Calculated properties

Formula & Case & Method & Remark & Upper edge of the ALD window within the scanned range of 50 to 400 °C [°C] \\
\hline
Rh(C2H4)2(acac)/O3 thermal ALD process for Rh on Rh(111) & doses: 10 Pa for 2 s then 100 Pa for 10 s, with 5 s purges, acac: acetylacetonate & a mean-field microkinetic model on rev-vdW-DF2 (worse than guessing on published processes) & this model missed its lab check; depends on steps whose barriers are unknown; the model has no sink for the precursor's carbon, so any that stays limits growth; no sign that the precursor is stable; rests on which adsorbates are assumed to crowd each other; the precursor may go on decomposing, so the real window may end far lower; the film may be impure & 400 \\
thermal-mode ALD Ir on Ir(111) (precursor: Ir(2,4-pentanedionate)(CO)2, co-reactant: N2H4) & doses: 10 Pa for 2 s then 100 Pa for 10 s, with 5 s purges, acac: acetylacetonate & a mean-field microkinetic model on r²SCAN+rVV10//rev-vdW-DF2 (worse than guessing on published processes) & this model missed its lab check; the model has no sink for the precursor's carbon, so any that stays limits growth; no sign that the precursor is stable & 350 \\
thermal atomic layer deposition of Ru on Ru(0001) using [RuCl2(CO)3]2 and Si2H6 & doses: 10 Pa for 2 s then 100 Pa for 10 s, with 5 s purges & a mean-field microkinetic model on RPBE//rev-vdW-DF2 (worse than guessing on published processes) & this model missed its lab check; the model has no sink for the precursor's carbon, so any that stays limits growth; no sign that the precursor is stable; some by-products' volatility is assumed & 400 \\
CoSi deposition on CoSi(100) (Co/Si termination) by thermal ALD cycles of CoCl2(tmeda)–SiHCl3–H2 & doses: 10 Pa for 2 s then 100 Pa for 10 s then 100 Pa for 10 s, with 5 s purges, tmeda: tetramethylethylenediamine & a mean-field microkinetic model on optB88-vdW//rev-vdW-DF2 (worse than guessing on published processes) & this model missed its lab check; growth from the precursor alone may be false; the precursor already loosens a ligand as it lands; the model has no sink for the precursor's carbon, so any that stays limits growth; no sign that the precursor is stable; some by-products' volatility is assumed; the window has gaps & 225 \\
thermal ALD of RhSi on Si-terminated MnP-type RhSi(011) (b < a < c) using RhF6 followed by SiH3Cl & doses: 10 Pa for 2 s then 100 Pa for 10 s, with 5 s purges & a mean-field microkinetic model on optB88-vdW//rev-vdW-DF2 (worse than guessing on published processes) & this model missed its lab check; some by-products' volatility is assumed; saturation is unsure, as dense layers rebuild the surface; a dose's limit may be the assumed depth at some temperatures & 400 \\
thermal ALD of Mo on Mo(321) from Mo((CH3)3CN)2(N(CH3)2)2, then O3, then H2 & doses: 10 Pa for 2 s then 100 Pa for 10 s then 100 Pa for 10 s, with 5 s purges & a mean-field microkinetic model on r²SCAN+rVV10//rev-vdW-DF2 (worse than guessing on published processes) & this model missed its lab check; every site acts as a step edge in the model; the model has no sink for the precursor's carbon, so any that stays limits growth; no sign that the precursor is stable; saturation is unsure, as dense layers rebuild the surface & 400 \\